Calculated properties

formula, symmetry, system, theory, remark, result, expt.
Co8BC3, C2/m, FM ordering, DFT-PBEsol, -, density of electronic states g(E) within roughly 0.4 eV on either side of the Fermi level 1.093 states/eV per atom; spin polarization near the Fermi level -7.26 %; maximum local spin moment 0.091 Bohr magnetons, -
Ru4Pt2NiAl7, C2/m, -, DFT-HSE06, -, density of electronic states g(E) within roughly 0.4 eV on either side of the Fermi level 0.116 states/eV per atom, -
MnCo3Al2, P-3m1, "ε = +3% along [0001], all other strain components zero", DFT-r2SCAN, -, density of electronic states g(E) within roughly 0.4 eV on either side of the Fermi level 0.571 states/eV per atom; spin polarization near the Fermi level 30.81 %; maximum local spin moment 2.985 Bohr magnetons, -
Cr5B3, I4/mcm, applied [001]–[100] shear of +3.38%, DFT-PBEsol, -, density of electronic states g(E) within roughly 0.4 eV on either side of the Fermi level 0.796 states/eV per atom; strain energy per atom 7.190 meV atom⁻¹; τ 7.574 GPa, -
FeIn3, P4_2/mnm, in the RuIn3 lattice, HSEsol, -, density of electronic states g(E) within roughly 0.4 eV on either side of the Fermi level 0.331 states/eV per atom; spin polarization near the Fermi level 1.68 %; maximum local spin moment 2.879 Bohr magnetons, -
Fe3PdPtNi7, Pmmm, -, AM05, -, density of electronic states g(E) within roughly 0.4 eV on either side of the Fermi level 0.977 states/eV per atom; spin polarization near the Fermi level -60.60 %; maximum local spin moment 2.990 Bohr magnetons, -
ordered Cu5Al0.5In0.5, P-62m, +1% equibiaxial strain in (0001), rMS-RPBEl, -, density of electronic states g(E) within roughly 0.4 eV on either side of the Fermi level 0.283 states/eV per atom, -
HfVSe3Te, Pm, spins ferromagnetic, rev-vdW-DF2, -, density of electronic states g(E) within roughly 0.4 eV on either side of the Fermi level 0.543 states/eV per atom; spin polarization near the Fermi level 59.18 %; maximum local spin moment 1.322 Bohr magnetons, -
Li3MgIr4Zn4, Cm, -, BLYP, -, density of electronic states g(E) within roughly 0.4 eV on either side of the Fermi level 0.590 states/eV per atom, -
TiNiAl6, C2/m, C2/m order with 83% unlike pairs, DFT-HSE06, -, density of electronic states g(E) within roughly 0.4 eV on either side of the Fermi level 0.308 states/eV per atom, -
NaLaNiCuAs2, P-6m2, +0.8% biaxial strain in the (0001) plane, DFT-PBEsol, -, density of electronic states g(E) within roughly 0.4 eV on either side of the Fermi level 0.545 states/eV per atom; strain energy per atom 1.608 meV atom⁻¹; average of the two in-plane principal stresses (tension taken as positive) 1.568 GPa, -
In4Ga3P5As2, R3m, on the lattice of In4Ga3P5Sb2, optPBE-vdW, -, density of electronic states g(E) within roughly 0.4 eV on either side of the Fermi level 0.462 states/eV per atom, -
BaCoNi3O8, R-3m, in the CaCoNi3O8 lattice, WC, -, density of electronic states g(E) within roughly 0.4 eV on either side of the Fermi level 0.549 states/eV per atom; spin polarization near the Fermi level 39.20 %; maximum local spin moment 0.254 Bohr magnetons, -
Zr2CoSi3, P63/mmc, -, vdW-DF3-opt1, -, density of electronic states g(E) within roughly 0.4 eV on either side of the Fermi level 0.506 states/eV per atom, -
V4O9, Pnma, +0.5% [010] uniaxial strain, DFT-HSE06, doubtful: the cell isn't fully relaxed, density of electronic states g(E) within roughly 0.4 eV on either side of the Fermi level 0.055 states/eV per atom; spin polarization near the Fermi level 100 %; maximum local spin moment 1.093 Bohr magnetons; strain energy per atom 0.276 meV atom⁻¹; applied uniaxial stress (σ > 0 for tension) 1.476 GPa, -
V3Te2Se2, C2/m, FM ordering, DFT-r2SCAN, doubtful: it relaxed to a cell whose proportions differ from the given one's by over 8%, density of electronic states g(E) within roughly 0.4 eV on either side of the Fermi level 0.476 states/eV per atom; spin polarization near the Fermi level 97.75 %; maximum local spin moment 2.330 Bohr magnetons, -
SrLaCu2Ge12, I4/mmm, -, DFT-r2SCAN, -, density of electronic states g(E) within roughly 0.4 eV on either side of the Fermi level 0.380 states/eV per atom, -
Sr2AgHgBi2, P3m1, -1.5% biaxial strain in the (0001) plane, DFT-HSE06, -, density of electronic states g(E) within roughly 0.4 eV on either side of the Fermi level 0.173 states/eV per atom, -
Fe5Ni6Al, Immm, +1.5% uniaxial strain along [001], DFT-PBEsol, -, density of electronic states g(E) within roughly 0.4 eV on either side of the Fermi level 0.797 states/eV per atom; spin polarization near the Fermi level -34.95 %; maximum local spin moment 2.664 Bohr magnetons; strain energy per atom 0.956 meV atom⁻¹; applied uniaxial stress (σ > 0 for tension) 2.017 GPa, -
VMo3B4, Cmc2_1, "Cmc21 ordering, 50% unlike pairs", DFT-r2SCAN, -, density of electronic states g(E) within roughly 0.4 eV on either side of the Fermi level 0.493 states/eV per atom; energy relative to the ordered Pm structure 4.117 meV atom⁻¹, -
ordered ZrS0.5Se1.25Te0.25, P3m1, -0.75% equibiaxial strain in (0001), rev-vdW-DF2, -, density of electronic states g(E) within roughly 0.4 eV on either side of the Fermi level 0.214 states/eV per atom; strain energy per atom 1.053 meV atom⁻¹; average of the two in-plane principal stresses (tension taken as positive) -0.893 GPa, -
MnNi2Sb, P4/mmm, in the MnNi2As lattice, DFT-PBEsol, doubtful: it relaxed to a cell whose proportions differ from the given one's by over 8%, density of electronic states g(E) within roughly 0.4 eV on either side of the Fermi level 0.587 states/eV per atom; maximum local spin moment 2.539 Bohr magnetons, -
HT-TiPtGe, Pnma, applied [001]–[100] shear of +4.5%, DFT (LDA), "doubtful: the average over energy may be far from the value at the Fermi level itself, and can even change the other way", density of electronic states g(E) within roughly 0.4 eV on either side of the Fermi level 0.490 states/eV per atom, -
CdSiAs2, Pmn2_1, -, DFT-PBEsol, -, density of electronic states g(E) within roughly 0.4 eV on either side of the Fermi level 0.129 states/eV per atom; energy relative to the ordered I-42d structure 81.02 meV atom⁻¹, -
VSeS, Pm, spins ferromagnetic, v2-sregTM, -, density of electronic states g(E) within roughly 0.4 eV on either side of the Fermi level 0.463 states/eV per atom; spin polarization near the Fermi level -9.78 %; maximum local spin moment 0.827 Bohr magnetons, -
MnTe2, Fd-3m, -, rev-vdW-DF2, -, density of electronic states g(E) within roughly 0.4 eV on either side of the Fermi level 0.637 states/eV per atom; maximum local spin moment 2.968 Bohr magnetons; energy difference ΔE with respect to the R-3m phase 1.95 meV atom⁻¹, "MnTe2 (cubic, Pa-3): ordered moment = 5 μB (for Mn, 4.2 K)"
Cs2KVBr6, Fm-3m, spins ferromagnetic, DFT-r2SCAN, "doubtful: the average over energy may be far from the value at the Fermi level itself, and can even change the other way", density of electronic states g(E) within roughly 0.4 eV on either side of the Fermi level 0.414 states/eV per atom, -
Fe9Al2Ga, C2/c, -, HSEsol, "doubtful: the cells may be in different spin or electronic states, so their differences needn't come from the stated change", density of electronic states g(E) within roughly 0.4 eV on either side of the Fermi level 0.380 states/eV per atom; spin polarization near the Fermi level -39.91 %; maximum local spin moment 2.934 Bohr magnetons, -
Nb3HfO8, Pmmm, +1% [100] uniaxial strain, DFT-PBEsol, -, density of electronic states g(E) within roughly 0.4 eV on either side of the Fermi level 0.480 states/eV per atom; strain energy per atom 0.938 meV atom⁻¹; applied uniaxial stress (σ > 0 for tension) 2.401 GPa, -
Ru4NiCu3Al8, Amm2, -0.5% biaxial strain in the (010) plane, BEEF-vdW, -, density of electronic states g(E) within roughly 0.4 eV on either side of the Fermi level 0.347 states/eV per atom, -
ordered WPbS2.5Se1.5, P3m1, -, DFT (LDA), -, density of electronic states g(E) within roughly 0.4 eV on either side of the Fermi level 0.452 states/eV per atom, -
VSn2PtS8, P2/m, -3.6% uniaxial strain along [100], r²SCAN+SOC, -, density of electronic states g(E) within roughly 0.4 eV on either side of the Fermi level 0.276 states/eV per atom; maximum local spin moment 1.268 Bohr magnetons; magnitude of the largest atomic orbital magnetic moment 0.033 Bohr magnetons, -